DFT results

We ran r2SCAN-D4//ωB97X-D3(BJ) on gaseous TaI3 (name: tantalum triiodide) (remark: not checked against measurements; a ground state's spin is unsure) and found that its vertical ionization energy is 6.96 eV, its adiabatic ionisation potential (AIP) is 6.91 eV and its adiabatic electron affinity is 1.90 eV.
We ran transition-state theory on optB88-vdW//r2SCAN+rVV10 (no better than guessing on published processes) on the initial uptake of pentakis(dimethylamido)tantalum with no inhibitor on bare Cu(111) versus amorphous HfO2 with 6.7 OH per nm² (precursor at 10 Pa) (remark: r2SCAN+rVV10 missed its lab check on sticking probabilities; first steps on ideal surfaces, not a film's selectivity; one patch of a glass that a learned potential made; this approach missed its lab check on selectivity; uptake on Cu(111) may be too high; uptake on HfO2 may be too high) and found that its log10 of the uptake rate ratio of Cu(111) to HfO2 at 150 °C is 0.0, its log10 of the uptake rate ratio of Cu(111) to HfO2 at 250 °C is -0.1 and its log10 of the uptake rate ratio of Cu(111) to HfO2 at 350 °C is -0.5.
We ran RPBE on rescaled PBEsol geometries on ruthenium as a solute on the (111) face of copper in Fm-3m (unreconstructed, with the B step (close-packed, with a triangular microfacet), on the vicinal (332) surface with terraces 11.7 Å wide, one Ru per 7.6 Å of step, with Ru attached to the step as an adatom) (remark: relaxed with another moment than this method's) and found that its Ru magnetic moment is 1.8 μB.
When 1T-HfS2 monolayer, free-standing, with adjacent upper-face and lower-face S vacancies at minimum separation and one Co atom (where it lands, in a periodic sheet of 46 atoms) is calculated with HSE06+rVV10 on r2SCAN+rVV10 geometries (remark: the spin state depends on the k-mesh), the HOMO energy relative to the vacuum level on the atom's side is -5.19 eV and the E_LUMO − E_vac (atom side) is -4.82 eV.
When zinc blende Ga0.75Sc0.25N doped with 12.5% Lu on the cation sites (stress-free, one quasi-random Ga30Sc12Lu6N48 cell) is calculated with HSE06 on r2SCAN+rVV10 geometries (remark: not checked against measurements), the highest occupied level relative to that of the wurtzite phase, aligned at the anions is -0.19 eV and the LUMO level relative to the wurtzite phase's LUMO, aligned at the anions is -0.19 eV.
We ran DFT-HSE06 on a substitutional vanadium impurity at the lanthanum site in A-lanthana (in its lowest form at each charge) (remark: the supercell may bias an open shell's anisotropy; not checked against measurements) and found that its slope of the defect formation energy versus biaxial strain in the (001) plane (tensile positive) for charge state 0 is 159 meV/% and its strain coefficient of the formation energy for uniaxial stress along [100], tension positive, charge state q = 0 is 27 meV/%.
We ran DFT-HSE06 on Y on Si's site in 4H-SiC in P63mc (in its lowest form at each charge) (remark: the spin is unsure; not checked against measurements) and found that its donor level (0/+1) above E_v is 0.23 eV, its pressure coefficient of ε(+1/0) − E_V is 3 meV/GPa and its pressure derivative of the (+1/0) level depth below the conduction-band minimum is -1 meV/GPa.
We ran ωB97M-V/SMD//B3LYP-D4 on the aqueous cleavage of the Si-Si bond of Si(SiH3)(CH3)(OH)-SiH3 (a cluster model of silicon with carbon) by OH⁻ (3 further explicit waters, etchant at 1 mol/L, associative path) (remark: this method missed its lab check; the change with temperature is unreliable; B3LYP-D4 and ωB97M-V disagree, so the saddle may be misplaced) and found that its Gibbs energy of activation at 80 °C taken as the largest increase from the reactants or any preceding minimum is 53.7 kJ mol⁻¹ and its lg(k/s⁻¹) per bond from Eyring theory at 80 °C and c(etchant) = 1 mol/L is 4.9.
We ran LAK + defect scattering theory on off-center C_Si in pentatungsten trisilicide in I4/mcm (the 8h Si site) (remark: not checked against measurements; spin-orbit coupling would change it) and found that its average residual resistivity per at.% over crystal directions, dilute limit is 40.4 μΩ cm per at.%.
We ran RPBE//r2SCAN+rVV10 on the reaction 1/2 Br2(g) → Br(surface) on initially clean Au(100) after adsorption of 8.9 Br atoms per nm² (1.34 nm² cell) (remark: r2SCAN+rVV10 missed its lab check; a rebuilt layer, which a real surface needn't reach) and found that its mean differential reaction energy over the range from zero to this coverage is -0.46 eV and its mean ΔE_rxn from 5.9 nm⁻² up to this coverage is -0.03 eV.
We ran DFT-PBEsol on Sc-doped, O-deficient Pca2_1 ZrO2 with Sc on 6.25% of cation sites and O vacancies on 1.56% (charge-compensating) plus 1.56% (uncompensated) of the O sites (stress-free, one quasi-random Zr30Sc2O62 cell, uniform polarization reversal through the tetragonal structure) (remark: not checked against measurements) and found that its ferroelectric switching barrier is 36.4 meV per formula unit, its E_reversed − E_initial (dopants fixed in place) is 11.0 meV per formula unit and its c-axis spontaneous polarization, half the polarization change on switching is 50.6 μC cm⁻².
We ran r2SCAN+rVV10 on a 4-atom Al cluster on Si(111), with one CH3 on each top Si atom (lowest form found, unreacted with the surface) (remark: this method missed its lab check) and found that its −E_form per atom of the adsorbed cluster, relative to isolated adatoms (positive = stable) is 1.49 eV, its E_(N−1) + E_1 − E_N (adsorbed clusters and isolated adatom) is 2.19 eV, its energy per atom relative to the bulk metal is 2.02 eV, its binding energy per atom relative to free atoms (positive = bound) is 1.72 eV and its fragmentation energy into adsorbed clusters of 2 and 2 atoms is 2.82 eV.